Simulation summary

Formula  Space group  Functional  Volume per atom [Å^3/atom]
Al3In2GaSe6  Cm  rev-vdW-DF2  27
monoclinic Al2SeSTe  Cc, monoclinic  DFT (LDA)  26
Sr2Pd4P3  I-4m2  DFT (r2SCAN)  19
monoclinic Ga$_{3}$Al$_{2}$NP$_{4}$  C2, No. 5  MACE-MPA-0+D3(BJ) (machine-learned potential)  18